Computed values

Calculations on N replacing Ge in cubic Si4GeC3 (#215) (1 in 4) with PBE yield a substitutional energy of -4.32 eV.
With SevenNet-l3i5 (machine-learned potential), we obtain for orthorhombic TiOBr (#59) (remark: doubtful: it includes the strain energy of another functional's geometry) a formation energy per atom of -2.18 eV/atom.
Calculations on the half-Heusler TiNiSi(110) surface (9.8 Å film) with PBE (remark: doubtful: it includes the strain energy of another functional's geometry) yield a surface formation energy of 2.37 J/m^2.
Calculations on the monoclinic NbVO5(010) surface (#8) (9.3 Å film) with PET-MAD-S 1.6 (machine-learned potential) yield a surface formation energy of 0.67 J/m^2.
With MACE-MPA-0 (machine-learned potential), we obtain for a neutral Se vacancy in tetragonal Zn3SeTe2 (#119) (30-atom cell, from the pure elements) an energy of formation of 3.21 eV.
With PBEsol, we obtain for rhombohedral Ta3CN2 (#155) a density of states N(E) averaged over approximately EF ± 0.4 eV of 0.417 states/eV per atom, a highest zone-center phonon frequency of the computed cell of 651.4 cm-1 and a mixing energy relative to TaN and TaC in the P-6m2 structure of -33.27 meV per atom.
Calculations on the (010) surface of FeNiB2 (Pmc21) (7.9 Å film) with r2SCAN (remark: doubtful) yield a calculated bandgap of 0.00 eV.
Calculations on the hexagonal NiFe(11-20) surface (#187) (7.4 Å film) with optB88-vdW yield a magnetic moment per atom of 1.69 μ_B/atom.
Calculations on a neutral Si vacancy (next to 9 Si, 2 Ta and 3 Ti) in orthorhombic TiTaSi4 (#22) (36-atom cell, from the pure elements) with MACE-MPA-0 (machine-learned potential) yield an energy of formation of 2.02 eV.
With PBE, we obtain for neutral antisite Ti on the Nb sublattice in rhombohedral TiNbC2 (#166) (28-atom cell, from the pure elements) (remark: doubtful: it includes the strain energy of another functional's geometry) an energy of formation of -0.59 eV.
With PET-OMAD-S (machine-learned potential), we obtain for trigonal Hf2TiN3 (#164) an atomic volume of 10.7 Å3/atom.
With PBE, we obtain for the (100) surface of HfO2 (P42/nmc) (8.9 Å film) a CBM depth below vacuum of 1.79 eV. Experiment gives HfO2 (phase not stated) an electron affinity of 2.5 eV.
With PW91, we obtain for a sheet of 1T-TiTe2 (1 layer) a density of states N(E) averaged over approximately EF ± 0.2 eV of 0.498 states/eV per atom.
Calculations on Te replacing Se in hexagonal HfSSe (#187) (1 in 8) with PBE+D3(BJ) (remark: doubtful: the average over energy may be far from the value at the Fermi level itself, and can even change the other way) yield a density of states N(E) averaged over approximately EF ± 0.4 eV of 0.273 states/eV per atom.
With MACE-MPA-0+D3(BJ) (machine-learned potential), we obtain for the tetragonal GeO2(001) surface (7.2 Å film) a surface formation energy of 2.29 J/m^2.
With PBE0@PBE, we obtain for WMoTeSe3 (Cm) a calculated maximum bandgap in the neighbourhood of the Fermi energy of 1.896 eV and a calculated energy of the lowest unoccupied state relative to the highest occupied state of 1.896 eV.
Calculations on a sheet of 2H-SnS2 (4 layers) with optB88-vdW yield a cleavage energy of 0.39 J/m^2.
Calculations on a neutral As vacancy (next to 4 In) in tetragonal In2AlAs3 (#119) (30-atom cell, from the pure elements) with PBEsol (remark: doubtful) yield an energy of formation of 2.23 eV.
With PBEsol, we obtain for a neutral As vacancy in In2Al2P3As (P1) (under +0.5% of biaxial strain in the (001) plane (on the ordered crystal's own axes), 32-atom cell) (remark: doubtful) a calculated energy of the lowest unoccupied state relative to the highest occupied state of 0.058 eV.
Calculations on a sheet of rhombohedral GeBi2Te4 (#166) (2 layers) with PW91 yield a CBM depth below vacuum of 4.25 eV.
Calculations on the fluorite CdF2(111) surface (9.5 Å film) with PBE yield a calculated bandgap of 3.12 eV. When bulk CdF2 (Fm-3m) is measured, the band gap is 8.0 eV (approximate value).
With r2SCAN+rVV10, we obtain for monoclinic SnGeSSe (#6) a lattice parameter along the a axis of 4.515 Å, a cell length b of 3.875 Å and a lattice constant c of 11.12 Å.
With rev-vdW-DF2, we obtain for a sheet of rhombohedral GeGaSbTe4 (#160) (2 layers) (remark: doubtful) a workfunction of 5.06 eV.
With r2SCAN, we obtain for the rock-salt YN(001) surface (#225) (14.7 Å film) a CBM depth below vacuum of 2.76 eV.
With rev-vdW-DF2, we obtain for rhombohedral CuZn (#166) (remark: doubtful: it includes the strain energy of another functional's geometry) a formation energy per atom of -0.05 eV/atom. Experimentally, CuZn (β′, Pm-3m) has a formation enthalpy of -23.45 kJ/mol (298 K).
Calculations on Ga replacing Zn (site 1 of 2) in rhombohedral Zn2HfSnO6 (#146) (1 in 8) with PBEsol yield a substitutional energy of 0.68 eV.
Calculations on monoclinic ordered Mg0.75Zn0.25O (#12) with MACE-MPA-0+D3(BJ) (machine-learned potential) yield an atomic volume of 9.5 Å3/atom.
Calculations on monoclinic Sc2TiSiO7 (#8) with PW91 (remark: doubtful: it includes the strain energy of another functional's geometry) yield a formation energy per atom of -3.31 eV/atom.
Calculations on the orthorhombic In2GaPAs2(100) surface (#44) (8.4 Å film) with PBE yield a surface formation energy of 0.47 J/m^2.
Calculations on Li2Ca2SbAs (Pmm2) with PET-OMAD-S (machine-learned potential) yield an atomic volume of 22.7 Å3/atom.
With PBEsol, we obtain for the trigonal B2NP(11-20) surface (#156) (7.2 Å film) a surface formation energy of 0.18 J/m^2.
Calculations on orthorhombic Ta2WSi6 (#21) with SevenNet-0 (machine-learned potential) yield a wavenumber of the lowest-lying optical phonon at the Brillouin zone centre (negative if imaginary) of 71.69 cm-1.